First-principles data

r²SCAN+rVV10 run on monoclinic ordered Ba2.5Sr0.5Sb2 (C2/m, #12) finished: calculated band gap = 0.00 eV
r2SCAN run on rhombohedral TlReF6 (R-3m, #166) finished: calculated band gap = 0.36 eV